DFT results

When orthorhombic osmium tetrachloride (Cmmm) is calculated with r2SCAN+rVV10, the isochoric specific heat at 298 K is 0.341 J/(g K).

We ran r²SCAN on U2SiO8·2H2O (Fddd) and found that its isochoric specific heat at 298 K is 0.411 J/(g K).